Computed values

[r2SCAN] amorphous In-Ga-Zn oxide (In:Ga:Zn = 1:1:2), O atom (bonded to 1 Ga and 2 Zn; 3.80 Å from the defect) at interstitial H (charge +1; as a hydroxyl; nearest metals In at 2.7 Å, In at 2.8 Å, Zn at 2.9 Å, Zn at 2.9 Å and Ga at 3.1 Å) (remark: such values missed their lab check; a learned potential made the glass): NQCC C_Q for ¹⁷O = 2.92 MHz, η_Q = 0.46
[r2SCAN on r2SCAN+rVV10 geometries] OH-terminated m-ZrO2(-111) (4.5 bridging OH nm⁻²), F atom (in CF; bonded to C) of reacted CF2 (split into CHFO (with OH from the slab, on Zr) and F (on Zr)), surface coverage 0.75 nm⁻² (remark: other products may be lower): ground-state q_Bader(F) = -0.68 e
[HSE06-D3(BJ)//r2SCAN+rVV10 with a ωB97M-V cluster correction] amorphous SiO2 with 4.1 F per nm², etch step (*O)SiF3 + F(g) → *O• + SiF4(g) (F• breaking the last Si-O back bond, from the Si side; once the site has reacted with 2 HF), at a site where one Si atom starts bonded to F at 1.56, F at 1.57, F at 1.57, O at 1.60 Å, 1.45 nm² cell (remark: r2SCAN+rVV10 missed its lab check on barriers; no saddle was found; one patch of a glass that a learned potential made; one site of one small amorphous model; semilocal DFT tends to lower or remove radicals' barriers; the surface is metastable, as it has a lower form): overall barrier including desorption (largest rise from any state to a later one) = 0.45 eV
[PBEsol] diffusive transport of platinum along the Rh(111)/TiN(111) coincidence interface (TiN terminated by Ti), 16:13 coincidence cell, rotation angle 13.9°, TiN strained by -0.4% and -0.4% (remark: the same calculation in r2SCAN missed its lab check; an idealized interface; metastable, as the host can rebuild around the defect): Pt–V pair migration energy along [-101] (Rh sites) = 2.10 eV, Pt–V pair migration energy along [1-21] (Rh sites) = 2.10 eV